Simulation summary

We ran r²SCAN on the (10-2) face of LiAg5Cd4 [P-1] and found that its work function Φ is 4.28 eV.
We ran r²SCAN on the (101) face of BaPdBi [Pnma] and found that its work function Φ is 2.18 eV.
We ran r²SCAN on the (001) face of Cr5Si3 [I4/mcm] and found that its work function Φ is 4.19 eV.
When the (10-12) face of HfBe2 [P6/mmm] is calculated with r²SCAN, the work function Φ is 3.95 eV.
When the (0001) face of Sc5Sn3 [P6_3/mcm] is calculated with r2SCAN+rVV10, the work function Φ is 2.97 eV.
We ran LDA on the (631) face of Mo5Cr4 [I4/mmm] (spin polarisation off) and found that its work function Φ is 4.40 eV.
When the (201) face of Y3Ge2 [P4/mbm] is calculated with r²SCAN, the work function Φ is 3.60 eV.
We ran r²SCAN on the (113) face of AgAu5Ga [P4/mmm] and found that its work function Φ is 4.85 eV.
We ran r²SCAN on the (103) face of NbAuAl2 [P4/mmm] and found that its work function Φ is 4.64 eV.
When the (100) face of HfAl [Pnma] is calculated with r²SCAN, the work function Φ is 3.54 eV.
We ran r²SCAN on the (10-10) face of Zr5NiSn3 [P6_3/mcm] (spin polarisation off) and found that its work function Φ is 4.32 eV.
When the (211) face of Sc2BiTe [Pbcm] is calculated with r²SCAN, the work function Φ is 2.85 eV.
We ran r²SCAN on the (110) face of B2 HfCo and found that its work function Φ is 4.13 eV.
We ran r2SCAN+rVV10 on the (10-2) face of TiSeI [P2_1/m] and found that its work function Φ is 4.99 eV.
We ran r2SCAN+rVV10 on the (111) face of Cu3Au-type Pd3Sn and found that its work function Φ is 4.76 eV.
When the (010) surface of La4SiO2 [Cmcm] is calculated with r²SCAN, the work function Φ is 2.58 eV.
We ran RPBE on the (111) face of PdAu3 [I4/mmm] and found that its work function Φ is 4.92 eV.
When the (11-20) face of AgZnAl2 [R-3m] is calculated with r²SCAN, the work function Φ is 4.29 eV.
When the (110) surface of Ti8O9 [C2/m] is calculated with r²SCAN, the work function Φ is 1.68 eV.
When the (112) face of MnPt6Zn5 [Cmmm] is calculated with r²SCAN, the work function Φ is 4.75 eV.
When the (110) face of V2FeGe [P4_2/mmc] is calculated with r²SCAN, the work function Φ is 4.45 eV.
When the (01-18) surface of Rh10GeAs4 [R-3m] is calculated with r²SCAN, the work function Φ is 4.63 eV.
When the (111) face of Ti2ZnIn [P4/mmm] is calculated with r²SCAN, the work function Φ is 4.27 eV.
When the (102) face of CaPdIn5 [P4/mmm] is calculated with r²SCAN, the work function Φ is 3.91 eV.